1. Pb₆CdSTe₆ in No. 160, +0.75% biaxial strain in the (0001) plane: MACE-MPA-0 (machine-learned potential) (remark: without LO-TO splitting) top optical phonon 203 cm-1
2. ScRhIr₂ in No. 123: optB88-vdW (remark: without LO-TO splitting) top optical phonon 242 cm-1